First-principles data

Rb4NaI5 in Immm
functional: DFT-PBEsol
formation enthalpy: -1.6 eV per atom

AlGaNAs in No. 25, Pmm2-ordered, unlike-pair fraction 44%
functional: SCAN
remark: doubtful: it includes the strain energy of another functional's geometry
formation enthalpy: -0.4 eV per atom

Sc$_{3}$FeO$_{6}$ in No. 148
functional: DFT (LDA)
remark: not the ground state; doubtful: it includes the strain energy of another functional's geometry
formation enthalpy: -3.3 eV per atom

In$_{3}$GaBN$_{5}$ in No. 160
functional: PET-OMat-S (machine-learned potential)
formation enthalpy: 0.1 eV per atom

CdSbSe$_{2}$Cl in No. 12
functional: DFT-HSE06
formation enthalpy: -0.6 eV per atom

AgP$_{2}$VS$_{6}$ in No. 13
functional: DFT (LDA)
remark: doubtful: it includes the strain energy of another functional's geometry
formation enthalpy: -0.5 eV per atom

ZrRuSi in No. 44
functional: LAK
remark: doubtful: it includes the strain energy of another functional's geometry
formation enthalpy: -0.7 eV per atom

Mg5Ag6Al in Immm
functional: DFT-r2SCAN
formation enthalpy: -0.2 eV per atom

IrRu4Ag in P3m1
functional: DFT-HSE06
formation enthalpy: 0.1 eV per atom

Co$_{3}$PdTe$_{8}$ in No. 12
functional: OFR2
remark: doubtful: it includes the strain energy of another functional's geometry
formation enthalpy: -0.3 eV per atom

CuInCl$_{4}$ in No. 12
functional: optB88-vdW
formation enthalpy: -1.1 eV per atom

boron monoselenide in No. 216
functional: DFT-HSE06
remark: doubtful: it includes the strain energy of another functional's geometry
formation enthalpy: 1.0 eV per atom

CoPd$_{2}$NiSi$_{4}$ in No. 6
functional: DFT-HSE06
remark: doubtful: it includes the strain energy of another functional's geometry
formation enthalpy: -0.5 eV per atom

Ti$_{2}$Co$_{4}$IrPt in No. 123
functional: r2SCAN+rVV10
remark: doubtful: it includes the strain energy of another functional's geometry
formation enthalpy: -0.4 eV per atom

WMo2S4Te2 in P3m1
functional: DFT (LDA)
remark: doubtful: it includes the strain energy of another functional's geometry
formation enthalpy: -0.7 eV per atom

TeSe$_{2}$ in No. 4
functional: r2SCAN+D3(BJ)
formation enthalpy: 0.0 eV per atom

LaBiO$_{3}$ in No. 164
functional: rSCAN
remark: doubtful: it includes the strain energy of another functional's geometry
formation enthalpy: -2.5 eV per atom

Mg$_{2}$AgO$_{6}$Cl in No. 146
functional: SevenNet-l3i5 (machine-learned potential)
remark: doubtful: it relaxed to a cell whose proportions differ from the given one's by over 8%
formation enthalpy: -0.7 eV per atom

Fe$_{2}$CoNi in No. 139
functional: DFT-PBEsol
formation enthalpy: 0.0 eV per atom

YSc$_{6}$InN$_{8}$ in No. 12
functional: DFT-PBEsol
formation enthalpy: -1.7 eV per atom

Sr2ZrSnO6 in C2/m
functional: optB88-vdW
remark: doubtful: it includes the strain energy of another functional's geometry
formation enthalpy: -3.1 eV per atom

Ta$_{3}$WTi$_{2}$C$_{6}$ in No. 164
functional: PET-OMAD-S (machine-learned potential)
formation enthalpy: -0.7 eV per atom

C$_{30}$H$_{20}$OTe in No. 2
functional: r2SCAN+D3(BJ)
formation enthalpy: 0.0 eV per atom

AgInSe2 in Ama2
functional: OFR2
remark: doubtful: it includes the strain energy of another functional's geometry
formation enthalpy: -0.4 eV per atom
measured: AgInSe2 (I-42d): formation enthalpy = -241.8 kJ/mol, or -0.6265 eV/atom

Cr2Fe3Sn3 in Pmmm
functional: DFT-r2SCAN
remark: doubtful: it includes the strain energy of another functional's geometry
formation enthalpy: 0.3 eV per atom

C6H18B3Cl6N3Pb3 in R3c
functional: HSE06+D3(BJ)
formation enthalpy: -0.4 eV per atom

Mg2PdAl in P4/mmm
functional: SevenNet-0 (machine-learned potential)
formation enthalpy: -0.4 eV per atom

Ti$_{3}$Co$_{3}$RuAl in No. 20
functional: DFT-r2SCAN
formation enthalpy: -0.6 eV per atom

SiP in C2/m
functional: OFR2
remark: doubtful: it includes the strain energy of another functional's geometry
formation enthalpy: -0.2 eV per atom
measured: SiP (Cmc21): formation enthalpy = -61.9 kJ/mol (298 K)

Mg3Al3Si2TaO14 in P321
functional: MACE-MPA-0 (machine-learned potential)
formation enthalpy: -3.0 eV per atom

Cm3CdO4 in R-3m
functional: DFT-r2SCAN
formation enthalpy: -2.4 eV per atom

CsRbCu$_{4}$As$_{2}$ in No. 25
functional: DFT-HSE06
remark: doubtful: it includes the strain energy of another functional's geometry
formation enthalpy: -0.2 eV per atom